crystal, symmetry, functional, result
monoclinic YErNa2Se4, P2/m, r2SCAN+rVV10, shortest Er–Se bond length 2.84 Å; shortest Y–Se bond length 2.86 Å; shortest Na–Se bond length 2.98 Å
TaNi5, Cmmm, r2SCAN meta-GGA, minimum Ni–Ni interatomic distance 2.46 Å; shortest Ta–Ni bond length 2.52 Å
tetragonal CrV2Si, P4_2/mmc, r2SCAN meta-GGA, minimum V–V interatomic distance 2.30 Å; minimum Cr–Cr interatomic distance 2.32 Å; shortest V–Si bond length 2.58 Å
orthorhombic RuEu3O7, Cmcm, r2SCAN meta-GGA, shortest Ru–O bond length 1.95 Å; shortest Eu–O bond length 2.23 Å
triclinic Nb2SiTe4, P-1, r2SCAN+rVV10, shortest Si–Te bond length 2.71 Å; shortest Nb–Si bond length 2.76 Å
rhombohedral CeAg2NaBr6, R3, r2SCAN+U, shortest Ag–Br bond length 2.84 Å; shortest Ce–Br bond length 2.93 Å; shortest Na–Br bond length 2.93 Å
monoclinic TaScCa2N4, P2/m, r2SCAN meta-GGA, shortest Ta–N bond length 2.11 Å; shortest Sc–N bond length 2.24 Å; shortest Ca–N bond length 2.40 Å
KCuPdSe5, P21/m, r2SCAN meta-GGA, minimum Se–Se interatomic distance 2.35 Å; shortest Cu–Se bond length 2.36 Å; shortest Pd–Se bond length 2.48 Å; shortest K–Se bond length 3.34 Å
triclinic Ce2RbBr8, P-1, r2SCAN+U, shortest Ce–Br bond length 2.74 Å; shortest Rb–Br bond length 3.51 Å
tetragonal Ga3CuBa, I4mm, r2SCAN meta-GGA, shortest Cu–Ga bond length 2.54 Å; shortest Ba–Ga bond length 3.35 Å
tetragonal Sn3Pd4MgLa2, P-4m2, r2SCAN meta-GGA, shortest Pd–Sn bond length 2.61 Å; shortest Mg–Pd bond length 2.67 Å; shortest La–Pd bond length 3.43 Å
monoclinic Ag3PtSr3, C2/m, r2SCAN meta-GGA, minimum Ag–Ag interatomic distance 2.68 Å; shortest Pt–Ag bond length 2.71 Å; shortest Sr–Pt bond length 3.13 Å; shortest Sr–Ag bond length 3.19 Å
Ca2SiS4, P21/m, r2SCAN meta-GGA, shortest Si–S bond length 2.10 Å; shortest Ca–S bond length 2.81 Å
cubic GaIrCoV, F-43m, r2SCAN meta-GGA, shortest Co–Ga bond length 2.57 Å; shortest V–Co bond length 2.57 Å; shortest V–Ir bond length 2.57 Å
rhombohedral bismuth(III) selenide (Bi2Se3), R-3c, r2SCAN+rVV10, shortest Bi–Se bond length 2.92 Å
orthorhombic WTiB2, Amm2, r2SCAN meta-GGA, minimum B–B interatomic distance 1.84 Å; shortest Ti–B bond length 2.32 Å; shortest W–B bond length 2.32 Å
CsTlMgBr4, P21/m, r2SCAN+rVV10, shortest Mg–Br bond length 2.46 Å; shortest Tl–Br bond length 3.29 Å; shortest Cs–Br bond length 3.51 Å
tetragonal AgIrCa2N, P4/mmm, r2SCAN meta-GGA, shortest Ir–N bond length 1.88 Å; shortest Ca–N bond length 2.53 Å; shortest Ca–Ag bond length 3.15 Å
Ta2GaB, P63/mmc, r2SCAN meta-GGA, shortest Ta–B bond length 2.22 Å; shortest Ta–Ga bond length 2.81 Å
orthorhombic PtRh2Mg3, Cmmm, r2SCAN meta-GGA, shortest Mg–Rh bond length 2.67 Å; shortest Mg–Pt bond length 2.69 Å
YScCu2, P4/mmm, r2SCAN meta-GGA, shortest Sc–Cu bond length 2.90 Å; shortest Y–Cu bond length 2.90 Å
(H3O)2C2O2N8, C2/m, r2SCAN+rVV10, shortest H–O bond length 1.01 Å; shortest O–N bond length 1.29 Å; minimum N–N interatomic distance 1.30 Å; shortest C–N bond length 1.34 Å
Sr2PdZrO6, P21/c, r2SCAN meta-GGA, shortest Pd–O bond length 1.99 Å; shortest Zr–O bond length 2.07 Å; shortest Sr–O bond length 2.55 Å
monoclinic Pd4HfSc, C2/m, r2SCAN meta-GGA, shortest Hf–Pd bond length 2.77 Å; shortest Sc–Pd bond length 2.79 Å
C17H11N5O2, P-1, r2SCAN+rVV10, shortest C–H bond length 1.08 Å; shortest O–N bond length 1.23 Å; shortest C–N bond length 1.30 Å; minimum C–C interatomic distance 1.35 Å; minimum N–N interatomic distance 1.36 Å
monoclinic ordered MgHf0.5Zr0.5N2, P2/m, r2SCAN meta-GGA, shortest Hf–N bond length 2.20 Å; shortest Zr–N bond length 2.22 Å; shortest Mg–N bond length 2.28 Å
monoclinic AgTeSe3, C2/m, r2SCAN+rVV10, minimum Se–Se interatomic distance 2.36 Å; shortest Ag–Se bond length 2.64 Å; shortest Te–Se bond length 2.64 Å
Zr5S4, I4/m, r2SCAN meta-GGA, shortest Zr–S bond length 2.64 Å
orthorhombic CoLa2B10, Pbam, r2SCAN meta-GGA, minimum B–B interatomic distance 1.71 Å; shortest Co–B bond length 2.11 Å; shortest La–B bond length 2.90 Å
tetragonal Ga2Ir2NiCrTi2, P-4m2, r2SCAN meta-GGA, shortest Ir–Ga bond length 2.60 Å; shortest Ni–Ga bond length 2.60 Å; shortest Ti–Ir bond length 2.60 Å; shortest Ti–Ni bond length 2.60 Å; shortest Ti–Cr bond length 2.63 Å
rhombohedral HgRb6F12, R-3, r2SCAN meta-GGA, minimum F–F interatomic distance 1.97 Å; shortest Hg–F bond length 2.20 Å; shortest Rb–F bond length 2.75 Å
monoclinic SnAg3Y2S6, C2/m, r2SCAN meta-GGA, shortest Ag–S bond length 2.71 Å; shortest Sn–S bond length 2.73 Å; shortest Y–S bond length 2.73 Å